Relaxed structures from a DFT study of these cases:
- Al on Si's site with added H near the interface of nitrided SiO2 on the polar faces of 4H-SiC
- Al on Si's site near the interface of nitrided SiO2 on the polar faces of 4H-SiC

They can include metastable forms and reference structures, such as a clean host or a free molecule. Learned potentials proposed many of the starting structures, and made any amorphous part.

A periodic cell (AlC83H3N13O62Si121, charge +1), relaxed in r2SCAN:
283
Lattice="11.0972 0 0 -0.4268 11.089 0 -0.4669 -0.38 26.8402" pbc="T T T"
C 7.986 0.699 0.542
C 2.025 2.056 0.715
C 3.284 7.282 0.688
C 0.209 7.944 0.681
C 10.129 2.936 0.794
C 6.34 6.511 0.751
N 5.005 1.375 0.923
C 1.215 5.054 0.863
N 8.375 8.784 0.886
N 5.406 9.565 0.865
N 2.45 10.248 0.943
N 10.543 10.968 0.898
N 7.094 3.605 0.971
N 4.192 4.281 0.973
N 9.25 5.821 1.007
Si 7.104 10.007 1.245
Si 9.728 1.134 1.301
Si 6.682 1.899 1.343
Si 5.027 7.852 1.27
Si 1.994 8.551 1.325
Si 10.046 9.287 1.288
Si 1.576 0.323 1.355
Si 3.756 2.585 1.355
Si 0.763 3.328 1.419
Si 8.777 4.132 1.423
Si 5.841 4.773 1.429
Si 2.944 5.51 1.421
Si 8.05 7.074 1.397
Si 4.14 10.757 1.354
Si -0.158 6.246 1.459
C 1.578 0.376 3.249
C 9.684 1.131 3.211
C 6.711 1.854 3.24
C 4.994 7.771 3.193
C 1.993 8.494 3.226
C 10.127 9.236 3.207
C 7.129 10.027 3.182
C 4.143 10.731 3.247
C 3.713 2.589 3.257
C 0.746 3.331 3.291
C 8.831 4.085 3.296
C 5.856 4.826 3.3
C 2.882 5.561 3.293
C -0.119 6.285 3.314
C 7.98 7.055 3.276
Si 8.837 10.486 3.839
Si 6.276 0.139 3.872
Si 3.287 0.868 3.886
Si 0.299 1.603 3.879
Si 8.407 2.351 3.883
Si 5.426 3.087 3.892
Si 2.453 3.826 3.906
Si 10.547 4.559 3.915
Si 7.557 5.326 3.914
Si 4.583 6.061 3.897
Si 1.591 6.785 3.901
Si 9.69 7.537 3.899
Si 6.7 8.297 3.852
Si 3.71 9.005 3.857
Si 0.721 9.738 3.868
C 6.277 0.136 5.778
C 3.291 0.871 5.785
C 0.301 1.604 5.775
C 8.414 2.348 5.781
C 5.434 3.091 5.785
C 2.449 3.831 5.793
C 10.55 4.567 5.799
C 7.559 5.322 5.798
C 4.582 6.061 5.789
C 1.589 6.789 5.795
C 9.689 7.535 5.79
C 6.697 8.281 5.766
C 3.712 9.002 5.77
C 0.728 9.734 5.771
C 8.838 10.477 5.751
Si 1.584 0.368 6.394
Si 9.692 1.106 6.389
Si 6.709 1.857 6.41
Si 3.731 2.598 6.403
Si 0.738 3.332 6.4
Si 8.836 4.081 6.4
Si 5.855 4.822 6.413
Si 2.879 5.56 6.405
Si -0.125 6.3 6.405
Si 7.981 7.046 6.41
Si 4.997 7.781 6.409
Si 2.01 8.51 6.417
Si 10.12 9.255 6.407
Si 7.131 9.996 6.399
Si 4.144 10.726 6.407
C 1.585 0.366 8.28
C 9.691 1.104 8.272
C 6.707 1.863 8.305
C 3.736 2.605 8.285
C 0.735 3.339 8.285
C 8.828 4.09 8.278
C 5.851 4.823 8.306
C 2.879 5.563 8.288
C -0.134 6.311 8.287
C 7.982 7.045 8.306
C 4.995 7.779 8.305
C 2.006 8.512 8.319
C 10.12 9.261 8.304
C 7.127 9.996 8.297
C 4.139 10.728 8.309
Si -0.114 -0.107 8.94
Si 7.989 0.628 8.934
Si 5.001 1.365 8.938
Si 2.04 2.081 8.884
Si 10.095 2.836 8.865
Si 7.134 3.593 8.935
Si 4.15 4.329 8.943
Si 1.169 5.095 8.887
Si 9.27 5.804 8.934
Si 6.276 6.546 8.943
Si 8.413 8.77 8.938
Si 5.423 9.494 8.946
Si 3.293 7.278 8.952
Si 0.294 8.021 8.957
Si 2.433 10.234 8.959
C 2.047 2.08 10.742
C 10.082 2.841 10.716
C -0.109 -0.092 10.844
C 7.985 0.638 10.832
C 4.99 1.372 10.836
C 7.137 3.603 10.831
C 1.163 5.118 10.75
C 9.269 5.806 10.838
C 6.274 6.551 10.841
C 8.408 8.783 10.826
C 5.411 9.489 10.848
C 4.149 4.338 10.852
C 3.287 7.27 10.855
C 0.276 8.021 10.864
C 2.421 10.234 10.871
Si 0.723 3.344 11.152
Si 9.706 1.149 11.446
Si 8.862 4.071 11.45
Si 1.585 0.411 11.525
Si 6.696 1.881 11.452
Si 3.7 2.614 11.469
Si 5.862 4.833 11.489
Si 2.839 5.55 11.5
Si -0.128 6.286 11.506
Si 7.988 7.059 11.451
Si 4.983 7.761 11.508
Si 1.977 8.498 11.51
Si 10.106 9.29 11.502
Si 7.116 10.007 11.464
Si 4.132 10.733 11.478
C 0.737 3.352 12.875
C 9.727 1.176 13.341
C 6.687 1.89 13.317
C 7.995 7.054 13.314
C 7.1 10.016 13.347
C 3.71 2.643 13.37
C 8.903 4.05 13.366
C 5.911 4.84 13.398
C 2.835 5.5 13.434
C 4.982 7.724 13.426
C 2.028 8.416 13.362
C 10.052 9.298 13.371
C 4.136 10.719 13.365
C 1.621 0.511 13.453
C -0.129 6.251 13.452
Si 0.357 1.857 13.903
Si 8.406 2.361 13.947
Si 2.207 3.744 13.908
Si -0.379 4.394 13.927
Si 7.663 5.337 13.943
Si 6.25 0.17 13.966
Si 3.329 0.919 14.015
Si 5.43 3.143 14.009
Si 9.668 7.606 13.989
Si 6.704 8.274 13.993
Si 3.678 8.986 13.966
Si 8.801 10.552 13.959
Si 4.554 5.971 14.078
Si 1.558 6.74 14.12
Al 0.708 9.792 14.169
C 0.736 3.305 15.202
H 6.716 8.272 15.473
O 3.64 0.994 15.634
O 8.391 2.19 15.582
O 7.951 5.449 15.552
O 3.484 8.933 15.585
O 8.552 10.739 15.591
N 6.302 0.415 15.701
O 4.547 5.679 15.71
N 9.524 7.763 15.702
N 5.384 3.112 15.762
N 1.627 6.777 15.889
N 0.764 9.414 15.989
Si 7.926 0.751 16.217
Si 5.062 1.473 16.309
H 0.722 3.272 16.29
Si 2.143 8.421 16.364
Si 8.996 6.304 16.455
O 10.361 5.406 16.697
Si 5.007 4.496 16.757
Si -0.604 8.738 16.783
Si 0.611 6.211 17.212
O 6.116 5.17 17.732
O 7.916 0.857 17.793
O 3.902 3.917 17.833
O 8.229 6.747 17.773
O 0.003 7.608 17.795
O 4.921 1.519 17.921
O 2.657 8.298 17.872
O 9.711 9.626 17.889
Si 6.876 6.342 18.549
O 1.166 5.596 18.627
O 5.962 7.672 18.704
O 0.284 0.598 18.822
Si 3.986 2.576 18.762
O 2.518 1.938 18.944
Si 7.619 0.382 19.304
O 6.032 10.331 19.346
O 2.073 10.36 19.338
Si 9.998 10.441 19.251
Si 2.491 8.798 19.389
Si 1.732 0.683 19.551
O 9.007 -0.219 19.827
Si 5.547 8.826 19.768
O 7.433 5.799 19.956
Si 0.687 6.334 20.041
O 3.961 8.762 20.049
O 10.146 6.186 20.132
O 1.444 7.79 20.122
O 7.389 1.736 20.151
O 4.603 2.805 20.226
O -0.386 9.776 20.585
Si 8.804 5.508 20.77
O 8.917 3.882 20.888
O 1.447 0.816 21.155
O 6.26 8.429 21.156
Si 7.901 2.704 21.359
O 1.195 5.603 21.403
Si 5.109 2.61 21.747
Si 0.214 10.653 21.836
O 6.528 3.379 21.918
O 5.416 1.065 22.153
O 8.575 6.141 22.231
O 7.603 10.414 22.177
O 8.632 1.83 22.515
Si 6.614 9.195 22.518
O 10.536 0.062 22.772
O 3.964 3.115 22.755
O 1.255 9.883 22.814
Si 8.978 0.325 23.007
Si 1.292 5.764 23.003
O 5.305 9.798 23.245
O 2.351 6.905 23.439
Si 5.273 0.225 23.529
Si 7.728 6.606 23.503
O 7.334 8.159 23.484
O 1.819 4.365 23.59
O 6.396 5.697 23.667
O -0.1 6.129 23.731
O 3.716 0.207 23.884
Si 3.181 3.652 24.05
Si 2.031 10.34 24.167
O 8.638 0.009 24.579
O 4.587 7.307 24.708
O 6.141 0.856 24.77
O 4.203 4.666 24.791
Si 5.297 5.85 24.828
O 8.631 6.521 24.823
Si 2.989 7.51 24.786
O 2.563 9.04 24.946
O 1.501 0.115 25.137
O 2.656 2.517 25.08
Si 10.126 6.045 25.089
O -0.054 2.15 25.206
O 8.265 2.368 25.35
Si 7.602 0.862 25.501
O 9.99 4.464 25.464
Si 1.423 1.641 25.675
Si 9.734 2.906 25.811
O 2.522 6.684 26.119
O -0.285 7.142 26.117
O 6.136 5.853 26.207
H 0.794 4.679 26.613

A periodic cell (AlC83H3N13O62Si121, net moment 1 μB), relaxed in r2SCAN:
283
Lattice="11.0972 0 0 -0.4268 11.089 0 -0.4669 -0.38 26.8402" pbc="T T T"
C 7.987 0.704 0.544
C 2.027 2.06 0.717
C 3.286 7.289 0.693
C 0.209 7.95 0.685
C 10.13 2.941 0.797
C 6.341 6.517 0.754
N 5.006 1.38 0.923
C 1.216 5.059 0.864
N 8.375 8.788 0.887
N 5.406 9.568 0.866
N 2.451 10.252 0.943
N 10.544 10.973 0.898
N 7.095 3.61 0.971
N 4.194 4.286 0.973
N 9.251 5.826 1.006
Si 9.73 1.137 1.308
Si 6.682 1.904 1.349
Si 5.028 7.855 1.278
Si 1.995 8.553 1.33
Si 10.047 9.291 1.295
Si 7.104 10.01 1.253
Si 1.577 0.326 1.361
Si 3.758 2.59 1.361
Si 0.764 3.334 1.425
Si 8.777 4.137 1.429
Si 5.843 4.779 1.435
Si 2.945 5.516 1.426
Si 8.05 7.078 1.402
Si 4.14 10.76 1.36
Si -0.157 6.252 1.465
C 9.685 1.136 3.213
C 6.711 1.859 3.241
C 4.994 7.776 3.196
C 1.993 8.499 3.228
C 10.127 9.241 3.21
C 7.13 10.031 3.184
C 4.143 10.736 3.249
C 1.579 0.38 3.251
C 3.714 2.593 3.259
C 0.746 3.336 3.292
C 8.832 4.09 3.297
C 5.857 4.831 3.301
C 2.883 5.566 3.294
C -0.118 6.29 3.316
C 7.981 7.059 3.277
Si 8.839 10.489 3.844
Si 6.277 0.143 3.876
Si 3.288 0.872 3.89
Si 0.301 1.607 3.884
Si 8.408 2.355 3.888
Si 5.428 3.092 3.897
Si 2.454 3.831 3.911
Si 10.548 4.564 3.92
Si 7.558 5.331 3.919
Si 4.585 6.066 3.902
Si 1.592 6.789 3.906
Si 9.691 7.541 3.904
Si 6.7 8.3 3.857
Si 3.711 9.009 3.862
Si 0.723 9.741 3.873
C 6.277 0.141 5.779
C 3.291 0.876 5.786
C 0.302 1.61 5.777
C 8.414 2.354 5.782
C 5.434 3.097 5.786
C 2.449 3.837 5.795
C 10.55 4.573 5.8
C 7.559 5.327 5.8
C 4.582 6.067 5.79
C 1.589 6.794 5.797
C 9.69 7.54 5.791
C 6.697 8.286 5.767
C 3.712 9.007 5.771
C 0.728 9.739 5.772
C 8.838 10.483 5.753
Si 1.583 0.373 6.398
Si 9.691 1.113 6.392
Si 6.708 1.863 6.413
Si 3.73 2.603 6.407
Si 0.737 3.338 6.404
Si 8.835 4.087 6.404
Si 5.854 4.827 6.417
Si 2.878 5.566 6.41
Si -0.126 6.308 6.409
Si 7.981 7.053 6.414
Si 4.997 7.788 6.412
Si 2.009 8.517 6.42
Si 10.119 9.261 6.41
Si 7.13 10.002 6.402
Si 4.143 10.732 6.41
C 1.586 0.37 8.28
C 9.692 1.109 8.273
C 6.708 1.867 8.305
C 3.736 2.609 8.286
C 0.737 3.343 8.286
C 8.829 4.094 8.278
C 5.851 4.827 8.307
C 2.88 5.567 8.289
C -0.132 6.315 8.287
C 7.983 7.049 8.307
C 4.996 7.783 8.305
C 2.007 8.517 8.32
C 10.12 9.265 8.305
C 7.128 10 8.298
C 4.14 10.732 8.309
Si -0.114 -0.101 8.941
Si 7.989 0.633 8.934
Si 5 1.371 8.939
Si 2.038 2.087 8.885
Si 10.095 2.842 8.866
Si 7.133 3.598 8.935
Si 4.148 4.333 8.943
Si 1.167 5.102 8.888
Si 9.27 5.81 8.934
Si 6.276 6.552 8.943
Si 8.413 8.776 8.939
Si 5.422 9.5 8.945
Si 3.293 7.284 8.952
Si 0.293 8.027 8.957
Si 2.431 10.24 8.959
C 2.048 2.083 10.742
C 10.085 2.844 10.716
C 1.166 5.12 10.75
C -0.107 -0.089 10.844
C 7.988 0.641 10.832
C 4.993 1.374 10.836
C 7.139 3.606 10.831
C 9.272 5.809 10.837
C 6.277 6.554 10.841
C 8.41 8.786 10.826
C 5.413 9.493 10.847
C 4.151 4.34 10.852
C 3.288 7.274 10.854
C 0.278 8.025 10.864
C 2.422 10.237 10.871
Si 0.73 3.346 11.15
Si 9.711 1.15 11.443
Si 6.7 1.882 11.447
Si 8.866 4.073 11.445
Si 7.991 7.06 11.448
Si 1.59 0.413 11.521
Si 3.704 2.615 11.464
Si 5.866 4.834 11.484
Si 2.844 5.552 11.494
Si -0.122 6.289 11.5
Si 4.987 7.762 11.502
Si 1.983 8.499 11.507
Si 10.11 9.29 11.5
Si 7.119 10.008 11.46
Si 4.135 10.733 11.473
C 0.736 3.358 12.873
C 9.729 1.18 13.34
C 6.688 1.893 13.315
C 7.997 7.058 13.313
C 7.1 10.02 13.345
C 3.71 2.643 13.369
C 8.903 4.055 13.364
C 5.911 4.843 13.397
C 2.835 5.504 13.432
C 4.982 7.728 13.425
C 2.028 8.422 13.362
C 10.053 9.302 13.371
C 4.135 10.721 13.363
C 1.621 0.513 13.454
C -0.128 6.259 13.451
Si 0.362 1.86 13.895
Si 8.409 2.364 13.938
Si 2.212 3.746 13.899
Si -0.376 4.399 13.917
Si 7.664 5.34 13.936
Si 6.251 0.171 13.956
Si 3.331 0.92 14.006
Si 5.431 3.144 13.998
Si 9.672 7.607 13.98
Si 6.706 8.276 13.985
Si 3.681 8.987 13.958
Si 8.804 10.553 13.95
Si 4.556 5.974 14.068
Si 1.563 6.741 14.108
Al 0.71 9.795 14.159
C 0.739 3.31 15.198
H 6.719 8.273 15.466
O 3.64 0.995 15.632
O 8.391 2.194 15.577
O 7.949 5.452 15.551
O 3.486 8.936 15.582
O 8.554 10.741 15.587
N 6.303 0.416 15.697
O 4.552 5.685 15.706
N 9.527 7.765 15.699
N 5.385 3.114 15.758
N 1.627 6.78 15.885
N 0.764 9.423 15.989
Si 7.927 0.754 16.204
Si 5.063 1.474 16.298
H 0.726 3.277 16.286
Si 8.996 6.308 16.447
Si 2.141 8.425 16.352
Si 5.008 4.498 16.744
O 10.358 5.41 16.704
Si -0.601 8.741 16.774
Si 0.611 6.217 17.202
O 6.114 5.168 17.732
O 7.92 0.86 17.784
O 3.904 3.921 17.83
O 8.228 6.748 17.77
O 0.003 7.613 17.796
O 4.922 1.52 17.915
O 2.656 8.305 17.865
O 9.711 9.624 17.888
Si 6.875 6.342 18.539
O 1.165 5.602 18.625
O 5.96 7.672 18.701
O 0.281 0.604 18.821
Si 3.987 2.577 18.75
O 2.516 1.943 18.937
Si 9.996 10.444 19.244
Si 7.62 0.386 19.29
O 6.034 10.333 19.34
O 2.072 10.365 19.337
Si 2.489 8.802 19.378
Si 1.731 0.689 19.544
O 9.006 -0.213 19.824
Si 5.545 8.828 19.76
O 7.429 5.804 19.951
Si 0.685 6.343 20.032
O 3.959 8.77 20.042
O 7.386 1.737 20.143
O 10.143 6.192 20.131
O 1.444 7.798 20.12
O 4.597 2.802 20.221
O -0.389 9.784 20.584
Si 8.8 5.512 20.763
O 8.913 3.884 20.88
O 1.447 0.824 21.15
O 6.255 8.434 21.152
Si 7.897 2.706 21.349
O 1.189 5.614 21.399
Si 5.106 2.611 21.74
Si 0.213 10.663 21.832
O 6.524 3.383 21.907
O 5.42 1.069 22.152
O 8.571 6.138 22.228
O 7.61 10.411 22.176
O 8.624 1.832 22.508
Si 6.613 9.196 22.514
O 10.536 0.076 22.768
O 3.963 3.115 22.751
O 1.253 9.893 22.811
Si 8.976 0.33 23.005
Si 1.288 5.77 22.999
O 5.309 9.803 23.243
O 2.345 6.911 23.439
Si 5.276 0.23 23.53
Si 7.726 6.603 23.501
O 7.329 8.155 23.478
O 1.818 4.368 23.578
O 6.394 5.694 23.667
O -0.104 6.13 23.73
O 3.717 0.213 23.878
Si 3.178 3.655 24.045
Si 2.032 10.347 24.165
O 8.636 0.013 24.576
O 4.585 7.309 24.693
O 6.144 0.861 24.769
O 4.2 4.669 24.784
Si 5.294 5.854 24.828
O 8.63 6.521 24.819
Si 2.987 7.513 24.786
O 2.567 9.047 24.937
O 1.503 0.122 25.134
O 2.652 2.521 25.074
Si 10.125 6.048 25.094
O -0.055 2.152 25.208
O 8.268 2.369 25.348
Si 7.603 0.864 25.508
O 9.989 4.465 25.461
Si 1.422 1.646 25.681
Si 9.735 2.909 25.818
O 2.525 6.691 26.118
O -0.288 7.145 26.116
O 6.13 5.86 26.206
H 0.795 4.685 26.615

A periodic cell (AlC83H3N13O62Si121, charge -1), relaxed in r2SCAN:
283
Lattice="11.0972 0 0 -0.4268 11.089 0 -0.4669 -0.38 26.8402" pbc="T T T"
C 7.986 0.7 0.546
C 2.027 2.057 0.718
C 3.286 7.285 0.697
C 0.208 7.946 0.689
C 10.129 2.937 0.8
C 6.339 6.514 0.758
N 5.005 1.376 0.925
C 1.215 5.056 0.866
N 8.375 8.784 0.889
N 5.405 9.564 0.868
N 2.45 10.248 0.944
N 10.544 10.969 0.9
N 7.095 3.607 0.972
N 4.193 4.283 0.974
N 9.25 5.822 1.007
Si 9.729 1.133 1.314
Si 5.027 7.851 1.286
Si 1.994 8.549 1.336
Si 10.046 9.287 1.302
Si 7.104 10.006 1.26
Si 1.577 0.322 1.368
Si 6.681 1.901 1.355
Si 3.758 2.587 1.368
Si 0.764 3.33 1.431
Si 8.777 4.134 1.436
Si 5.842 4.775 1.441
Si 2.944 5.513 1.432
Si 8.049 7.074 1.408
Si 4.139 10.756 1.367
Si -0.158 6.248 1.47
C 9.684 1.133 3.215
C 6.711 1.855 3.244
C 4.994 7.772 3.2
C 1.993 8.496 3.231
C 10.126 9.238 3.212
C 7.129 10.028 3.187
C 1.578 0.377 3.253
C 3.713 2.59 3.261
C 0.746 3.333 3.294
C 8.832 4.087 3.3
C 5.856 4.827 3.303
C 2.883 5.563 3.296
C -0.119 6.287 3.318
C 7.98 7.056 3.279
C 4.143 10.732 3.251
Si 6.277 0.139 3.884
Si 3.288 0.868 3.898
Si 0.3 1.604 3.891
Si 8.408 2.352 3.895
Si 5.427 3.089 3.904
Si 2.454 3.828 3.918
Si 10.547 4.561 3.928
Si 7.557 5.328 3.926
Si 4.584 6.062 3.91
Si 1.591 6.786 3.914
Si 9.69 7.538 3.911
Si 6.7 8.297 3.865
Si 3.71 9.005 3.87
Si 0.722 9.737 3.881
Si 8.838 10.486 3.852
C 6.276 0.138 5.782
C 3.291 0.873 5.788
C 0.301 1.607 5.779
C 8.413 2.351 5.785
C 5.434 3.093 5.789
C 2.449 3.834 5.797
C 10.549 4.57 5.802
C 7.559 5.324 5.803
C 4.582 6.063 5.793
C 1.589 6.791 5.799
C 9.689 7.538 5.793
C 6.696 8.283 5.769
C 3.712 9.004 5.774
C 0.728 9.736 5.774
C 8.837 10.48 5.755
Si 1.582 0.37 6.407
Si 9.691 1.11 6.401
Si 6.708 1.86 6.422
Si 3.729 2.6 6.416
Si 0.736 3.336 6.413
Si 8.834 4.085 6.413
Si 5.854 4.824 6.426
Si 2.877 5.563 6.42
Si -0.127 6.306 6.418
Si 7.98 7.05 6.423
Si 4.996 7.785 6.422
Si 2.008 8.514 6.431
Si 10.119 9.259 6.42
Si 7.129 9.999 6.411
Si 4.141 10.729 6.42
C 1.585 0.367 8.282
C 9.691 1.106 8.275
C 6.707 1.864 8.307
C 3.736 2.605 8.289
C 0.737 3.341 8.287
C 8.829 4.091 8.28
C 5.85 4.824 8.31
C 2.881 5.564 8.291
C -0.132 6.313 8.289
C 7.983 7.046 8.31
C 4.996 7.779 8.308
C 2.007 8.513 8.323
C 10.12 9.263 8.307
C 7.127 9.997 8.3
C 4.139 10.728 8.312
Si -0.115 -0.104 8.95
Si 7.988 0.63 8.941
Si 4.998 1.367 8.947
Si 2.036 2.084 8.894
Si 10.095 2.84 8.873
Si 7.133 3.595 8.942
Si 1.166 5.101 8.895
Si 9.27 5.808 8.941
Si 8.412 8.774 8.947
Si 4.146 4.33 8.953
Si 6.275 6.55 8.951
Si 3.291 7.281 8.963
Si 0.294 8.026 8.967
Si 5.42 9.497 8.954
Si 2.429 10.237 8.971
C 2.047 2.08 10.744
C 10.088 2.841 10.718
C 1.169 5.118 10.75
C -0.107 -0.092 10.846
C 7.989 0.636 10.833
C 4.993 1.367 10.837
C 7.141 3.6 10.833
C 9.274 5.805 10.839
C 6.279 6.548 10.843
C 8.411 8.781 10.829
C 5.412 9.487 10.849
C 4.152 4.333 10.855
C 3.286 7.272 10.857
C 0.28 8.025 10.868
C 2.42 10.232 10.875
Si 0.736 3.346 11.155
Si 9.713 1.146 11.448
Si 6.701 1.874 11.45
Si 8.87 4.068 11.448
Si 1.592 0.41 11.532
Si 3.707 2.606 11.468
Si 5.868 4.826 11.486
Si 2.85 5.547 11.498
Si -0.117 6.287 11.503
Si 7.994 7.054 11.452
Si 4.987 7.754 11.505
Si 1.989 8.492 11.523
Si 10.113 9.285 11.508
Si 7.118 10 11.464
Si 4.134 10.725 11.477
C 0.732 3.362 12.876
C 9.727 1.178 13.341
C 6.686 1.886 13.316
C 8 7.054 13.316
C 7.096 10.018 13.347
C 3.709 2.628 13.371
C 8.904 4.055 13.366
C 5.911 4.835 13.398
C 2.834 5.497 13.435
C 4.984 7.724 13.427
C 2.015 8.434 13.373
C 10.047 9.304 13.376
C 4.128 10.713 13.364
C 1.61 0.509 13.46
C -0.126 6.266 13.451
Si 6.245 0.159 13.948
Si 0.373 1.86 13.886
Si 8.412 2.36 13.933
Si 2.221 3.743 13.889
Si -0.367 4.404 13.908
Si 7.664 5.335 13.933
Si 3.674 8.969 13.947
Si 8.803 10.545 13.943
Si 3.325 0.908 13.997
Si 5.429 3.135 13.989
Si 9.678 7.604 13.972
Si 6.705 8.267 13.979
Si 4.557 5.967 14.059
Si 1.58 6.742 14.087
Al 0.724 9.781 14.139
C 0.746 3.313 15.193
H 6.723 8.267 15.461
O 3.635 0.985 15.63
O 8.386 2.192 15.576
O 7.946 5.448 15.552
O 3.491 8.927 15.579
O 8.551 10.736 15.586
N 6.299 0.408 15.696
O 4.56 5.682 15.705
N 9.529 7.761 15.698
N 5.382 3.105 15.756
N 1.627 6.777 15.879
N 0.763 9.43 15.992
Si 7.923 0.749 16.192
Si 5.057 1.464 16.287
H 0.736 3.281 16.282
Si 2.135 8.426 16.334
Si 8.999 6.305 16.438
Si 5.007 4.49 16.733
O 10.356 5.405 16.711
Si -0.593 8.738 16.765
Si 0.615 6.218 17.186
O 6.111 5.155 17.735
O 7.921 0.855 17.778
O 3.905 3.918 17.83
O 8.231 6.738 17.77
O 0.004 7.609 17.797
O 4.916 1.51 17.911
O 2.651 8.312 17.856
O 9.707 9.611 17.889
Si 6.876 6.332 18.528
O 1.165 5.602 18.619
Si 3.987 2.572 18.74
O 5.961 7.662 18.7
O 0.28 0.597 18.821
O 2.514 1.945 18.946
Si 9.994 10.435 19.236
Si 7.622 0.379 19.279
O 6.038 10.325 19.34
Si 2.488 8.802 19.365
O 2.075 10.367 19.354
Si 1.728 0.688 19.543
O 9.008 -0.214 19.824
Si 5.543 8.821 19.752
O 7.425 5.799 19.95
Si 0.683 6.347 20.016
O 3.958 8.764 20.035
O 7.385 1.727 20.141
O 10.14 6.192 20.13
O 1.445 7.8 20.119
O 4.598 2.791 20.218
O -0.394 9.779 20.584
Si 8.798 5.507 20.755
O 8.913 3.878 20.874
O 1.435 0.826 21.151
O 6.246 8.428 21.151
Si 7.898 2.698 21.342
O 1.183 5.62 21.392
Si 5.107 2.602 21.733
Si 0.209 10.659 21.827
O 6.526 3.373 21.906
O 5.422 1.06 22.153
O 8.569 6.123 22.226
O 7.606 10.406 22.174
O 8.628 1.826 22.503
Si 6.61 9.19 22.51
O 10.533 0.063 22.772
O 3.968 3.107 22.751
O 1.253 9.893 22.809
Si 8.973 0.324 23.003
Si 1.284 5.768 22.99
O 5.311 9.798 23.25
O 2.34 6.908 23.441
Si 5.277 0.226 23.531
Si 7.726 6.595 23.496
O 7.331 8.149 23.47
O 1.821 4.364 23.563
O 6.393 5.689 23.669
O -0.104 6.122 23.732
O 3.718 0.209 23.879
Si 3.177 3.651 24.038
Si 2.031 10.346 24.162
O 8.63 0.008 24.574
O 4.582 7.306 24.684
O 6.143 0.858 24.771
O 4.196 4.667 24.779
Si 5.291 5.851 24.828
O 8.63 6.518 24.815
Si 2.985 7.509 24.786
O 2.565 9.044 24.934
O 1.504 0.121 25.132
O 2.647 2.521 25.069
Si 10.125 6.043 25.096
O -0.056 2.149 25.21
O 8.268 2.363 25.349
Si 7.602 0.859 25.512
O 9.985 4.46 25.46
Si 1.422 1.643 25.685
Si 9.733 2.904 25.823
O 2.528 6.689 26.119
O -0.29 7.142 26.117
O 6.124 5.86 26.207
H 0.795 4.683 26.617
